crystal & case & theory & remark & result \\
\hline
O interstitial near the amorphous Al$_2$O$_3$/amorphous In$_3$GaZn$_2$O$_8$ interface & 2.9 Å into amorphous Al$_2$O$_3$ from interface 2, bonded to 2 Al + 1 In at charge +2 and to 2 Al + 1 Zn at charge -2 & HISS & one site in one model; a metastable level in HSE06; the defect moves or rebonds away from this site; its depth differs with its charge; the same calculation in HSE06 missed its lab check & trap energy E$_T$ − E$_V$ for the 0/-1 transition, with respect to the a-In$_3$GaZn$_2$O$_8$ valence band 2.56 eV \\
In interstitial near the amorphous HfO$_2$/amorphous In$_3$GaZn$_2$O$_8$ interface & depth 0.7 Å in amorphous In$_3$GaZn$_2$O$_8$ measured from interface 1, 5 O bonds in the +3 charge state, 1 Hf + 3 O + 1 Zn bonds in the +1 charge state & r²SCAN & one site in one model; one charge is only metastable; the glass itself may hold the carrier; the same calculation in HSE06 missed its lab check & trap energy E$_T$ − E$_V$ for the +3/+2 transition, with respect to the a-In$_3$GaZn$_2$O$_8$ valence band 1.87 eV; trap energy E$_T$ − E$_V$ for the +3/+1 transition, with respect to the a-In$_3$GaZn$_2$O$_8$ valence band 1.44 eV \\